With r2SCAN shifted to the HSE06 gap, we obtain for La3CF5 (C2/c, no. 15) a long-wavelength refractive index of 2.06, an electronic part of the relative permittivity (εel) of 4.25, a 589 nm refractive index of 2.18, an optical anisotropy Δn in the long-wavelength limit of 0.067, a Δn at 589 nm of 0.079 and an Abbe value of 10. With r2SCAN shifted to the HSE06 gap, we obtain for Rb2HfGe3O9 (P63/m, no. 176) a long-wavelength refractive index of 1.69, an electronic part of the relative permittivity (εel) of 2.86, a 589 nm refractive index of 1.71, an optical anisotropy Δn in the long-wavelength limit of 0.041, a Δn at 589 nm of 0.044 and an Abbe value of 51. Calculations on C6H10N4 (P21/c, no. 14) with r2SCAN+rVV10 shifted to the HSE06 gap yield a long-wavelength refractive index of 1.74, an electronic part of the relative permittivity (εel) of 3.02, a 589 nm refractive index of 1.78, an optical anisotropy Δn in the long-wavelength limit of 0.255, a Δn at 589 nm of 0.308 and an Abbe value of 23. Calculations on ordered SrZr0.5Ti0.5O3 (P4mm, no. 99) with r2SCAN shifted to the HSE06 gap yield a long-wavelength refractive index of 2.06, an electronic part of the relative permittivity (εel) of 4.26, a 589 nm refractive index of 2.12, an optical anisotropy Δn in the long-wavelength limit of 0.000, a Δn at 589 nm of 0.005 and an Abbe value of 27. With r2SCAN shifted to the HSE06 gap, we obtain for Ba2AlSbO6 (Fm-3m, no. 225) a long-wavelength refractive index of 1.97, an electronic part of the relative permittivity (εel) of 3.89, a 589 nm refractive index of 2.01, an Abbe value of 35, a lowest photon energy with direct absorption coefficient α_dir ≥ 1 μm⁻¹ of 3.63 eV and a calculated absorption edge offset above Eg of 0.36 eV. Calculations on CaGa2O4 (Ama2, no. 40) with r2SCAN shifted to the HSE06 gap yield a long-wavelength refractive index of 1.74, an electronic part of the relative permittivity (εel) of 3.04, a 589 nm refractive index of 1.77, an optical anisotropy Δn in the long-wavelength limit of 0.043, a Δn at 589 nm of 0.044 and an Abbe value of 40. In the lab, CaGa2O4 (phase not stated) shows a refractive index of 1.751 (at 589 nm, least principal value). Calculations on Fr2Be3S4 (Ibam, no. 72) with r2SCAN shifted to the HSE06 gap yield a long-wavelength refractive index of 2.09, an electronic part of the relative permittivity (εel) of 4.38, a 589 nm refractive index of 2.15, an optical anisotropy Δn in the long-wavelength limit of 0.033, a Δn at 589 nm of 0.034 and an Abbe value of 28. Calculations on BaSr2Hf2O7 (I4/mmm) with r2SCAN shifted to the HSE06 gap yield a long-wavelength refractive index of 1.94, an electronic part of the relative permittivity (εel) of 3.76, a 589 nm refractive index of 1.97, an optical anisotropy Δn in the long-wavelength limit of 0.022, a Δn at 589 nm of 0.023 and an Abbe value of 42. With r2SCAN+rVV10 shifted to the HSE06 gap, we obtain for Li2SrI4 (C2/m) a long-wavelength refractive index of 1.84, an electronic part of the relative permittivity (εel) of 3.40, a 589 nm refractive index of 1.89, an optical anisotropy Δn in the long-wavelength limit of 0.022, a Δn at 589 nm of 0.024 and an Abbe value of 26. Calculations on AgMnF4 (I41md, no. 109) with r2SCAN+U shifted to the HSE06 gap yield a long-wavelength refractive index of 1.77, an electronic part of the relative permittivity (εel) of 3.12, a 589 nm refractive index of 1.91, an optical anisotropy Δn in the long-wavelength limit of 0.017, a Δn at 589 nm of 0.041 and an Abbe value of 4.0. With r2SCAN+rVV10 shifted to the HSE06 gap, we obtain for AgTeO2F (P21/m, no. 11) a long-wavelength refractive index of 2.04, an electronic part of the relative permittivity (εel) of 4.15, a 589 nm refractive index of 2.10, an optical anisotropy Δn in the long-wavelength limit of 0.149, a Δn at 589 nm of 0.168 and an Abbe value of 21. Calculations on C20H14S2 (P-1, no. 2) with r2SCAN+rVV10 shifted to the HSE06 gap yield a long-wavelength refractive index of 1.91, an electronic part of the relative permittivity (εel) of 3.64, a 589 nm refractive index of 1.99, an optical anisotropy Δn in the long-wavelength limit of 0.246, a Δn at 589 nm of 0.320 and an Abbe value of 13. With r2SCAN shifted to the HSE06 gap with spin–orbit coupling, we obtain for K2Ca2BiP (P4mm) a long-wavelength refractive index of 2.51, an electronic part of the relative permittivity (εel) of 6.30, a 589 nm refractive index of 3.06, an optical anisotropy Δn in the long-wavelength limit of 0.018, a Δn at 589 nm of 0.120 and a lowest photon energy with direct absorption coefficient α_dir ≥ 1 μm⁻¹ of 1.58 eV. With r2SCAN shifted to the HSE06 gap, we obtain for Cs3Rb2PuF9 (P-3m1) a long-wavelength refractive index of 1.43, an electronic part of the relative permittivity (εel) of 2.05, a 589 nm refractive index of 1.44, an optical anisotropy Δn in the long-wavelength limit of 0.019, a Δn at 589 nm of 0.020 and an Abbe value of 83. Calculations on Cs3PbGe2Br9 (P-3m1, no. 164) with r2SCAN+rVV10 shifted to the HSE06 gap yield a long-wavelength refractive index of 2.41, an electronic part of the relative permittivity (εel) of 5.79, a 589 nm refractive index of 2.73, an optical anisotropy Δn in the long-wavelength limit of 0.004, a Δn at 589 nm of 0.004 and a lowest photon energy with direct absorption coefficient α_dir ≥ 1 μm⁻¹ of 1.31 eV. Calculations on Tl4PaSe4 (C2/m) with r2SCAN+rVV10 shifted to the HSE06 gap yield a long-wavelength refractive index of 2.78, an electronic part of the relative permittivity (εel) of 7.72, a 589 nm refractive index of 2.99, an optical anisotropy Δn in the long-wavelength limit of 0.029, a Δn at 589 nm of 0.115 and a lowest photon energy with direct absorption coefficient α_dir ≥ 1 μm⁻¹ of 1.86 eV. Calculations on RbUBS4 (P21/m, no. 11) with r2SCAN shifted to the HSE06 gap yield a long-wavelength refractive index of 2.30, an electronic part of the relative permittivity (εel) of 5.27, a 589 nm refractive index of 2.52, an optical anisotropy Δn in the long-wavelength limit of 0.196, a Δn at 589 nm of 0.334 and a lowest photon energy with direct absorption coefficient α_dir ≥ 1 μm⁻¹ of 2.15 eV. With r2SCAN shifted to the HSE06 gap, we obtain for Cu3MgV4O14 (P1, no. 1) a long-wavelength refractive index of 2.02, an electronic part of the relative permittivity (εel) of 4.08, a 589 nm refractive index of 2.09, an optical anisotropy Δn in the long-wavelength limit of 0.199, a Δn at 589 nm of 0.225 and an Abbe value of 20. Calculations on C9H9BN6O3 (P63/m, no. 176) with r2SCAN+rVV10 shifted to the HSE06 gap yield a long-wavelength refractive index of 1.77, an electronic part of the relative permittivity (εel) of 3.14, a 589 nm refractive index of 1.82, an optical anisotropy Δn in the long-wavelength limit of 0.439, a Δn at 589 nm of 0.494 and an Abbe value of 21. With r2SCAN shifted to the HSE06 gap, we obtain for Na3RhTi2S6 (C2/m, no. 12) a long-wavelength refractive index of 3.38, an electronic part of the relative permittivity (εel) of 11.4, a 589 nm refractive index of 1.87, an optical anisotropy Δn in the long-wavelength limit of 1.364, a Δn at 589 nm of 1.614 and a lowest photon energy with direct absorption coefficient α_dir ≥ 1 μm⁻¹ of 1.00 eV. With r2SCAN shifted to the HSE06 gap, we obtain for Sc3O3(PO4) (R3m) a long-wavelength refractive index of 1.77, an electronic part of the relative permittivity (εel) of 3.15, a 589 nm refractive index of 1.80, an optical anisotropy Δn in the long-wavelength limit of 0.001, a Δn at 589 nm of 0.001 and an Abbe value of 49. With r2SCAN+rVV10 shifted to the HSE06 gap, we obtain for RbZnNpS3 (Cmcm, no. 63) a long-wavelength refractive index of 2.23, an electronic part of the relative permittivity (εel) of 4.98, a 589 nm refractive index of 2.40, an optical anisotropy Δn in the long-wavelength limit of 0.215, a Δn at 589 nm of 0.347 and a lowest photon energy with direct absorption coefficient α_dir ≥ 1 μm⁻¹ of 2.50 eV. With r2SCAN shifted to the HSE06 gap, we obtain for Tl2PbCr2O8 (R-3m, no. 166) a long-wavelength refractive index of 2.32, an electronic part of the relative permittivity (εel) of 5.36, a 589 nm refractive index of 2.46, an optical anisotropy Δn in the long-wavelength limit of 0.048, a Δn at 589 nm of 0.101 and an Abbe value of 11. Calculations on RbKAgP (P21/m) with r2SCAN+rVV10 shifted to the HSE06 gap yield a long-wavelength refractive index of 2.49, an electronic part of the relative permittivity (εel) of 6.22, a 589 nm refractive index of 3.05, an optical anisotropy Δn in the long-wavelength limit of 0.416, a Δn at 589 nm of 1.001 and a lowest photon energy with direct absorption coefficient α_dir ≥ 1 μm⁻¹ of 2.15 eV.